Calculated properties

## silver zinc gallium sulfide AgZnGaS<sub>3</sub> [Cm]
r²SCAN results
remark: signs depend on the cell's orientation
piezoelectric stress coefficient (e31): 0.07 C/m²
piezoelectric stress coefficient (e32): -0.08 C/m²
piezoelectric stress coefficient (e33): 0.10 C/m²
piezoelectric stress coefficient (e35): 0.14 C/m²